Crystal & System & Method & Remark & Result \\
\hline
a free-standing (101) film of 8 cation layers cut from non-polar orthorhombic (Pbcn) HfO2 & indexed on a 4.9 × 5.7 × 5.2 Å cell, with 3 H2O taken up on each face per 41 Å² cell & r2SCAN+rVV10 & not checked against measurements & mean bond distance from surface OH to its 2 neighbouring cations 2.13 Å; Bader group charge averaged over surface OH species with 2-fold cation coordination -0.69 e; average M–H2O bond length for surface H2O coordinated to 1 cation 2.30 Å; mean Bader charge qB of surface H2O ligands bound to 1 metal centre 0.02 e \\
freestanding (111)-oriented Hf0.5Zr0.5O2 thin film 5 cation layers thick, cut from the ferroelectric orthorhombic Pca2_1 phase & polar axis c, Hf and Zr in alternate planes, with 6 H2O taken up on each face per 45 Å² cell & r2SCAN+rVV10 & not checked against measurements & mean metal–OH distance for OH bonded to 2 metal atoms at the negative polar face 2.14 Å; ⟨q_Bader⟩ for OH coordinated by 2 cations on the negative polar face -0.69 e; mean Bader charge of H2O bound to no cations (at the polarization's negative face) 0.00 e; d_avg(H2O–cation) for 1-coordinate H2O at the negative polar surface 2.22 Å; Bader charge averaged over H2O species bonded to 1 cation at the surface with negative bound charge 0.01 e \\
a free-standing (001) film of 2 cation layers cut from monoclinic (P21/c) ZrO2 & with 2 H2O taken up on each face per 27 Å² cell & r2SCAN+rVV10 & not checked against measurements & mean bond distance from surface OH to its 2 neighbouring cations 2.20 Å; Bader group charge averaged over surface OH species with 2-fold cation coordination -0.71 e; average M–H2O bond length for surface H2O coordinated to 1 cation 2.37 Å; mean Bader charge qB of surface H2O ligands bound to 1 metal centre 0.01 e \\